formula  space group  case  theory  remark  result
amorphous In-Zn oxide (In:Zn = 2:1)  -  O atom (neighbours In at 2.10 Å (which has 4 O), In at 2.11 Å (5 O), In at 2.17 Å (5 O); 1.89 Å from the defect) at an O vacancy (charge +2; the missing O was bonded to 2 In and 1 Zn; nearest metals In at 2.4 Å, Zn at 2.6 Å, In at 2.8 Å, In at 3.0 Å and In at 3.1 Å)  LAK on r2SCAN geometries  such values missed their lab check; a learned potential made the glass  C_Q (e²qQ/h) of ¹⁷O 3.22 MHz; EFG asymmetry parameter η 0.66
S-site-doped 2H-MoS2 (P63/mmc) with an atomic ratio Br/(S + Br) of 2.08% (7.7×10²⁰ cm⁻³)  -  bulk van der Waals crystal, ordered neutral dopants, lattice fixed at undoped-host r2SCAN+rVV10 values, 3m site, without spin-orbit coupling  LAK on r2SCAN+rVV10 geometries  not checked against measurements; another form is close in energy, and other methods may prefer it  theoretical doped-minus-undoped band gap difference using the host-like band edges -0.048 eV
amorphous SiO2 with 4.1 OH per nm²  -  reaction O-H* + O-Ti(C5H5)(NMe2)2* → (O)2Ti(C5H5)(NMe2)* + HNMe2 (later ligand exchange; following O-H* + TiCp(NMe2)3 → O-Ti(C5H5)(NMe2)2* + HNMe2; the grafted Ti is bonded to one O of the surface), 1.45 nm² cell  rev-vdW-DF2//r2SCAN+rVV10  r2SCAN+rVV10 missed its lab check on barriers; one patch of a glass that a learned potential made  energy barrier 0.31 eV; ΔE‡_rev (adsorbed products → TS) 0.64 eV; overall barrier height including desorption, max(Ej − Ei) over all states i and later states j 0.45 eV
4H-SiC  -  C-F pair (CSi–FC), at the h site of Si and the k site of C, spin moment 1 μB in charge state 0 and 0 μB in charge state -1  DD-r2SCAN  such values missed their lab check  vertical defect-to-conduction-band transition energy, initial charge -1 1.12 eV; vertical emission energy for radiative capture of a hole by the defect in charge state -1 2.38 eV
α-Al2O3  R-3c, no. 167  Ga-Si pair (GaAl–SiAl), charge 0, spin 1/2, about C3 symmetry, nucleus: Al with 6 O at 1.83 to 2.00 Å, 3.77 Å from the atom with the most spin, mean of 3 alike  DD-PBE0 on HSE06 geometries  this charge is never the stable one; the isotropic part lacks core polarization  isotropic hyperfine parameter a for ²⁷Al 5.85 MHz; ²⁷Al dipolar hyperfine coupling b (A∥ = a_iso + 2b) 0.35 MHz
amorphous In-Ga oxide (In:Ga = 3:1)  -  Ga atom (bonded to 4 O; 2.26 Å from the defect) at an O vacancy (charge +2; the missing O was bonded to 2 In and 1 Ga; nearest metals Ga at 2.3 Å, In at 2.5 Å, In at 2.5 Å, Ga at 2.6 Å and In at 2.9 Å)  r2SCAN  not checked against measurements; a learned potential made the glass; without the cell's charged background, about 0.2 eV higher per unit of positive charge; with the core hole its sign may differ  Ga 1s BE shift (initial state only) vs. mean Ga BE of the defect-free film 0.23 eV; initial-state contribution to the Ga 1s binding energy shift, referenced to the same atom with no defect present -0.09 eV
amorphous mixed oxide of indium, gallium and zinc in the atomic proportions 2:1:2  -  Zn atom (neighbours O at 1.85, 1.92 and 1.96 Å; nearest metal Zn at 2.73 Å; 2.33 Å from the defect) at an O vacancy holding one H (charge 0; as H on metal; the missing O was bonded to 1 In and 3 Zn; nearest metals Zn at 1.8 Å, Zn at 2.3 Å, Zn at 2.3 Å, In at 3.1 Å and Zn at 3.6 Å)  LAK on r2SCAN geometries  not checked against measurements; a learned potential made the glass; the isotropic part lacks core polarization; this form is never the stable one in HSE06  isotropic value of the ⁶⁷Zn hyperfine A tensor 27.4 MHz; smallest-magnitude principal value of the ⁶⁷Zn hyperfine tensor 20.9 MHz; ⁶⁷Zn HFC tensor principal value of intermediate magnitude 25.0 MHz; principal value of A(⁶⁷Zn) with the largest magnitude 36.3 MHz
short-circuited Ir(110)/HfO2(100)/Ir(110) capacitor with a tetragonal (P42/nmc) film  -  8 cation planes, clamped to the polar-phase lattice, pseudocubic indexing, fourfold axis in-plane along the polar phase's long axis, fcc iridium electrodes lattice-matched to the film, ideally abrupt, monodomain  r2SCAN+rVV10  not checked against measurements  zero-field out-of-plane polarisation of the structure at the film centre, referenced to the cubic fluorite phase 0.7 μC cm⁻²; mid-film electric displacement 0.6 μC cm⁻²; out-of-plane strain at the film center relative to bulk with the same in-plane lattice parameters 0.3 %
single Re atom on suspended single-layer 1H-MoTe2 with one V_Te in the top face  -  -  RPBE on r2SCAN+rVV10 geometries  the same calculation in r2SCAN+rVV10 missed its lab check; the top is a crossing of two electronic states  ETS − E_free atom for penetration through the sheet -0.61 eV; energy change from an adatom on the pristine sheet to the transition state for crossing the sheet 0.13 eV
monoclinic ZrO2  P21/c, no. 14  Zr-site Ga (GaZr), spin state with total moment 3 μB for defect charge +2 and 2 μB for defect charge +1  r2SCAN  the same atoms are lower as another defect; one charge would lose its carrier to a band; the host also self-traps holes; from an extrapolated curve; such barriers missed their lab check, and real ones can be far lower  classical barrier to hole trapping by the defect in charge state +1, from configuration-coordinate curves 0.32 eV; hole capture barrier from Marcus theory (initial charge state +1) 0.33 eV
gaseous RhCp(thf)  -  name: (cyclopentadienyl)(tetrahydrofuran)rhodium  binary-encounter-Bethe (BEB) theory on G0W0 levels//ωB97X-D3(BJ)  not checked against measurements  maximum total electron-impact ionization cross section 34.7 Å²; electron energy at the ionization cross section maximum 72 eV
β-Si3N4(0001) functionalized with NH2 at 6.0/nm² and NH at 6.0/nm²  -  band of the symmetric C-H stretch of CH3 bonded to C (2 modes per cell) at the reacting site before the step N-Hf(NH2)(NEtMe)2* + NH3 → N-Hf(NH2)2(NEtMe)* + HNEtMe (earlier: Hf(NEtMe)4 binds at N-H and loses NEtMe as HNEtMe, then NH3 replaces the grafted group's NEtMe with NH2, releasing HNEtMe), slab model with a cell area of 1.5 nm²  r2SCAN+rVV10  not checked against measurements  IR intensity per cell with the field normal to the surface 1.7 km/mol
ZrSi2  Cmcm, no. 63  random substitution of silicon by fluorine, 5.9 defects per 100 lattice sites, i.e. 9% of the Si sublattice, static lattice, directionally averaged  LDA + Kubo-Greenwood on PBEsol geometries  many defects may have changed form on relaxing  residual (zero-temperature) resistivity 215 uOhm cm; residual electrical resistivity normalized by defect concentration 37 μΩ cm per % of sites
C  Fd-3m  Cl on C's site, net spin 2 μB at charge -1 and 1 μB at charge -2  DD-r2SCAN  such values missed their lab check  PL band width W(0 K) for hole capture by the -2 state 0.26 eV
amorphous mixed oxide of indium, gallium and zinc in the atomic proportions 4:2:3  -  O atom (bonded to 2 In and 2 Zn; 3.19 Å from the defect) at an O vacancy holding one H (charge -1; as H on metal; the missing O was bonded to 2 In and 1 Ga; nearest metals In at 1.8 Å, In at 1.8 Å, Ga at 2.1 Å, In at 3.1 Å and Ga at 3.2 Å)  r2SCAN  such values missed their lab check; a learned potential made the glass; it may ionize in a larger cell; metals trap two of the electrons, and in HSE06 such forms are almost never as stable as charge +1  C_Q (e²qQ/h) of ¹⁷O -4.35 MHz; EFG asymmetry parameter η 0.52
bare Si0.5Ge0.5(100), with buckled dimers (p(2×2))  -  N atom (bonded to 2 C and Si) of intact adsorbed SiMe2(NMe2)2, coverage 0.82 per nm²  HSE06 ΔSCF on r2SCAN+rVV10 geometries  not checked against measurements; one random arrangement of the alloy; at best metastable, as a reacted form is lower  N 1s binding energy shift relative to N bonded to 2 C and one Si in gas-phase SiMe2(NMe2)2 0.84 eV
gaseous NbBr4  -  name: niobium tetrabromide  G0W0@ωB97X-D3(BJ)//ωB97X-D3(BJ)  not checked against measurements  vertical ionization energy from occupied level 7 (counted from the HOMO, degenerate levels as one) 12.8 eV; vertical ionization energy from occupied level 8 (counted from the HOMO, degenerate levels as one) 13.0 eV; vertical ionization energy from occupied level 9 (counted from the HOMO, degenerate levels as one) 24.2 eV
zinc-blende GaAs  F-43m  As on Ga's site next to a vacancy of Ga, charge -2, spin 1/2, about Cs symmetry, nucleus: As with 4 As at 2.50 to 2.58 Å, part of the defect, 2.58 Å from the atom with the most spin  r2SCAN on HSE06 geometries  the isotropic part lacks core polarization; in a test radical the isotropic part was over 25% off the all-electron value  isotropic part of the ⁷⁵As hyperfine interaction 2396 MHz; axial component T of the As-75 hyperfine tensor (A∥ = a_iso + 2T) 16.8 MHz
clean Pd(111)  -  In atom (in CH3In; bonded to C, and to 3 Pd of the surface) of reacted InMe3 (split into CH3In (on Pd) and 2 × CH3 (on Pd)), coverage 0.95 × 10¹⁴ cm⁻²  PBEsol ΔSCF on r2SCAN+rVV10 geometries  its lab check passed, but had no case like this; its calibration, in a metal, may not carry over; other products may be lower  In 3d5/2 core-level binding energy (CLBE, Fermi-level reference, aligned to one measured peak) 443.83 eV
4H-SiC with a nitrided SiO2 dielectric on its polar faces  -  O atom (bonded to 1 C at 1.43 Å and 1 Si at 1.62 Å with an angle of 137°; 2.6 Å from the defect's centre; 0.6 Å into the amorphous SiO2 from the interface at the C face (000-1) of 4H-SiC) at interstitial H (charge +1; 0.1 Å into the amorphous SiO2 from the interface at the C face (000-1) of 4H-SiC) in a stack  PBEsol ΔSCF on HSE06 geometries  atoms' shifts narrowly missed their lab check; one small model of the interface  O 1s core-level shift with respect to the mean binding energy in the interior of a-SiO2 without the defect 0.27 eV; O 1s initial-state shift with respect to the average binding energy in the interior of the amorphous SiO2 without the defect 1.11 eV; O 1s final-state shift, referenced to the mean peak position in the interior of the pristine amorphous SiO2 -0.84 eV
GaN  -  Mg-Mg pair (MgGa–MgGa), ground-state structure at each charge state q  HSE06  the pair may not be bound; not checked against measurements  relaxation volume for q = -2, EF at the VBM 6.6 Å³; relaxation volume of the defect with charge -2, electron chemical potential at the CBM -5.6 Å³; dE_f/dε_∥ ((001) biaxial strain, tension positive, charge state -2, EF = E_VBM) -107 meV/%; strain derivative of the defect formation energy for uniaxial stress along [100] (tensile strain positive), charge state -2, EF at the VBM, minimum over defect orientations -37 meV/%; strain coefficient of the formation energy (tension positive) for uniaxial loading along [100] with free lateral relaxation, most positive over orientations, charge -2, Fermi level at EV -35 meV/%
(Mg, Hf) co-doped layered hexagonal AlN with 16.7% Mg and 16.7% Hf on the cation sites, layers held flat  -  in-plane cell vectors of the wurtzite phase's (0001) plane scaled by -3% biaxial strain, one special quasi-random Al32Mg8Hf8N48 cell  r2SCAN  not checked against measurements  film energy relative to the wurtzite-type film 488.2 meV per formula unit
dissociation of adsorbed CH3CH2OH into adsorbed CH3CH2O and H on CH2CHCHCH2-precovered Ru(0001) (2.0 CH2CHCHCH2 per nm²)  -  periodic surface cell of 1.02 square nanometres  rev-vdW-DF2  -  breaking O-H bond distance at the TS 1.42 angstrom; imaginary frequency of the transition state (magnitude, rigid slab) 1093 1/cm; net Bader charge of the adsorbate at the transition state -0.41 e; zero-point energy correction to the forward activation energy -0.23 eV
non-crystalline In2O3  -  O atom (bonded to 3 In; to 4 In without the defect; 3.37 Å from the defect) at an O vacancy (charge +2; the missing O was bonded to 4 In; nearest metals In at 2.5 Å, In at 2.5 Å, In at 2.5 Å, In at 2.7 Å and In at 3.5 Å)  r2SCAN  not checked against measurements; a learned potential made the glass; without the cell's charged background, about 0.2 eV higher per unit of positive charge; with the core hole its sign may differ  O 1s BE shift (initial state only) vs. mean O BE of the defect-free film 0.16 eV; initial-state contribution to the O 1s binding energy shift, referenced to the same atom with no defect present 0.20 eV